First-principles data

Crystal & Space group & Theory & Remark & E_form [eV atom⁻¹] & experiment \\
\hline
AlGeTe3 & P-31m, trigonal & r2SCAN+rVV10 & - & -0.3 & - \\
NiCuGaAl & F-43m, cubic & DFT (PBEsol) & - & -0.3 & - \\
IrCuN4 & Cmmm & DFT (r2SCAN) & - & 1.4 & - \\
lanthanum monoantimonide & P63/mmc, hexagonal & hybrid DFT (HSE06) & doubtful: it includes the strain energy of another functional's geometry & -1.3 & LaSb (NaCl type, Fm-3m): formation enthalpy = -70.8 kcal/mol, or -1.54 eV/atom \\
C6H8N2O2S & P21/c, monoclinic & rVV10 & - & -0.3 & - \\
BiSbOTe2 & Cmc21 & hybrid DFT (HSE06) & doubtful: it includes the strain energy of another functional's geometry & -0.4 & - \\
HfTi3WC5 & R3m, rhombohedral & PET-OMat-S (machine-learned potential) & - & -0.7 & - \\
GaIn4P2As3 & R3m, rhombohedral & PET-OMat-S (machine-learned potential) & - & -0.2 & - \\
Ti3MnPd4 & P4/mmm, tetragonal & r2SCAN+rVV10 & doubtful: it includes the strain energy of another functional's geometry & -0.5 & - \\
Hf2ZrNbO8 & C2/m, monoclinic & DFT (r2SCAN) & - & -3.5 & - \\
Co5Al & P-62m & DFT (LDA) & - & -0.1 & - \\
Cu7Pb & Fm-3m & r2SCAN+SOC & - & 0.2 & - \\
Cd2Be4Se3Te3 & P3m1, trigonal & DFT (r2SCAN) & - & -0.6 & - \\
magnesium tin nitride & R-3m, rhombohedral & r2SCAN+D3(BJ) & - & -0.5 & - \\
Ni3Te4 & R-3m, rhombohedral & DFT (LDA) & doubtful: it includes the strain energy of another functional's geometry & 0.0 & - \\
TiFe4In & F-43m & AM05 & doubtful: it includes the strain energy of another functional's geometry & -0.1 & - \\
BaCa3Te4 & Cmmm, orthorhombic & hybrid DFT (HSE06) & - & -1.9 & - \\
HgNiC4N4S4 & I-4, tetragonal & DFT (PBEsol) & - & 0.3 & - \\
Co4Cu3Pd & P-6m2, hexagonal & MACE-MPA-0 (machine-learned potential) & - & 0.1 & - \\
SrCF & C2/m & DFT (PBEsol) & - & -1.9 & - \\
AcFeO6Cl & P312 & DFT (r2SCAN) & - & -1.2 & - \\
Li2InBiBr6 & R-3 & DFT (r2SCAN) & - & -1.3 & - \\
MnCoAl2 & P4/mmm, tetragonal & PET-OMat-S (machine-learned potential) & - & -0.4 & - \\
Sc4Rh8Zn2InGa & I4/mmm, tetragonal & PET-OMat-S (machine-learned potential) & - & -0.8 & - \\